Task: estimate the HSE06 on r²SCAN geometries result for a Zn atom (bonded to 4 O; 1.67 Å from the defect) at an O vacancy (charge 0; the missing O was bonded to 1 In, 1 Ga and 2 Zn; nearest metals Zn at 1.7 Å, Zn at 1.7 Å, Ga at 1.7 Å, In at 2.4 Å and In at 3.4 Å) in amorphous InGaZnO4 (cooled at 270 K/ps) (remark: such values missed their lab check; a learned potential made the glass; includes a lasting rearrangement of the glass).
Answer: ⁶⁷Zn quadrupolar coupling constant C_Q -21.6 MHz

Q: What does HSE06 give for interstitial Li in α-Al2O3 (space group R-3c) (in the lowest form on its migration path) (remark: a rival form or path lies close; not checked against measurements)?
A: The algebraically smallest eigenvalue of Pij, the elastic dipole tensor, in the +1 charge state with EF at the valence-band edge (positive if the crystal expands) is -0.8 eV, the middle principal elastic dipole moment at charge +1, Fermi level at VBM (sign convention: positive expands the crystal) is -0.8 eV and the largest principal value of the elastic dipole tensor in charge state +1 with the Fermi level at the VBM (positive for lattice expansion) is 19.6 eV.

Task: estimate the PBEsol result for tungsten on the silicon site in platinum monosilicide (space group #62) (remark: the crystal distorts easily, so it may depend on the cell).
Answer: relaxation volume V_rel calculated with a supercell of 192 lattice sites 3.6 Å3, distance from the point-defect atom to the closest platinum atom 2.58 Å, off-center displacement of the W defect atom 0.29 Å and Bader net charge of the tungsten atom forming the defect 0.85 e

Q: What does r2SCAN give for an O atom (bonded to 2 In and 1 Ga; 3.79 Å from the defect) at an O vacancy holding one H (charge +1; as H on metal; the missing O was bonded to 3 In and 1 Zn; nearest metals Zn at 1.6 Å, In at 2.1 Å, In at 2.6 Å, Zn at 3.0 Å and In at 3.0 Å) in amorphous In-Ga-Zn oxide (In:Ga:Zn = 5:1:3) (remark: such values missed their lab check; a learned potential made the glass)?
A: The ¹⁷O C_Q is 3.66 MHz and the quadrupolar asymmetry parameter ηQ is 0.66.

Task: estimate the r2SCAN result for V_O + S near the interface of a-Al2O3 on a-InGaZnO4 (1.5 Å deep in a-InGaZnO4, measured from interface 1) (remark: one site in one model; a metastable level in HSE06; the glass itself may hold the carrier; the same calculation in HSE06 missed its lab check).
Answer: thermodynamic charge-state transition energy (+1/0) measured from the valence band top of amorphous InGaZnO4 0.36 eV

Task: estimate the PBEsol ΔSCF on r²SCAN+rVV10 geometries result for a C atom (in C7H9Ru; bonded to H, 2 C and Ru; one of 4 alike) of the adsorbed product of the step O-H* + Ru(EtCp)(dmpd) → O-Ru(EtCp)* + Hdmpd (dmpd = 2,4-dimethylpentadienyl) on hydroxylated monoclinic HfO2(-111) surface (2.3 terminal OH/nm², 2.3 bridging OH/nm²) (coverage = 0.76/nm2) (remark: its lab check passed, but had no case like this; the product may have lower forms).
Answer: EB(C 1s) (adsorbate-free surface E_vac = 0, calibrated to one experimental line) 289.96 eV

Q: What does B2GP-PLYP-D3(BJ)//ωB97X-D3(BJ) give for gaseous NbOF2⁻ (singlet, anion of: difluorooxoniobium)?
A: The E(triplet) − E(singlet) is 0.29 eV.

Q: What does PBEsol + a Boltzmann size-effect model give for CsCl-type MgRh (space group #221) (grain-boundary-free, perfectly rough surfaces (p = 0), orientationally averaged) (remark: not checked against measurements; its bulk resistivity comes from a calculation that missed its lab check)?
A: The resistivity at 295 K for a film thickness of 5 nm is 12.0 uOhm cm, the resistivity at 295 K for a film thickness of 10 nm is 8.66 uOhm cm, the resistivity at 295 K for a film thickness of 20 nm is 6.80 uOhm cm and the resistivity at 295 K for a film thickness of 50 nm is 5.65 uOhm cm.

Q: What does transition-state theory with Eckart tunneling on PBE0-D3(BJ)//ωB97X-D3(BJ) give for the gas-phase ligand exchange Cu(iPr-amd) + SiH3N(CH3)2 → Cu(N(CH3)2) + SiH3N(C(CH3)(NCH(CH3)2))(CH(CH3)2) (iPr-amd: N,N'-diisopropylacetamidinate) (remark: not checked against measurements; in ωB97M-V at 300 °C it's limited by the products' separation, so only an upper bound; overstated, as the saddle lies below the reactants)?
A: The log₁₀ of the rate coefficient in cm³ molecule⁻¹ s⁻¹ at 100 °C in the high-pressure limit is -21.0, the log₁₀ of the rate coefficient in cm³ molecule⁻¹ s⁻¹ at 200 °C in the high-pressure limit is -18.6, the log₁₀ of the rate coefficient in cm³ molecule⁻¹ s⁻¹ at 300 °C in the high-pressure limit is -17.0 and the log₁₀ of the rate coefficient in cm³ molecule⁻¹ s⁻¹ at 400 °C in the high-pressure limit is -15.9.

Task: estimate the PBE0-D3(BJ) result for gaseous TeMe(hmds) (hmds: bis(trimethylsilyl)amido).
Answer: r(Te-C) between the central atom and the ligand 2.131 Å, r(Te-N) between the central atom and the ligand 2.042 Å, central Te atomic charge from intrinsic atomic orbitals 0.48 e and QTAIM charge on the central Te 0.67 e

Q: What does r2SCAN give for antimony on the nitrogen site in beta-trisilicon tetranitride (3-coordinate N site, mean N–Si bond length 1.74 Å, spin-only moments 0 μB (charge +4) and 1 μB (charge +3)) (remark: it has rearranged away from the named sites; an unsure charge correction; one charge would lose its carrier to a band)?
A: The configuration-coordinate difference ΔQ between the q = +4 and q = +3 equilibrium geometries is 2.65 amu^½ Å and the largest single-atom relaxation between charge states +4 and +3 is 0.21 Å.

Task: estimate the r²SCAN+rVV10 result for the reaction HfCl4 → HfCl3* + Cl* at a full inhibitor layer of butanethiol (bound by BuSH → C4H9S* + ½ H2; 6.1 per nm²), less one molecule per cell, on Co (0001), bare (simulation cell cross-section 1.47 nm²) (remark: not checked against measurements; from a constrained structure, not a true saddle; the top may be a constrained point on the way into the layer).
Answer: energy of the transition state with respect to the separated reactants 0.41 eV and shift of the transition-state energy by the inhibitor, inhibited less uninhibited surface, each at its best site 2.48 eV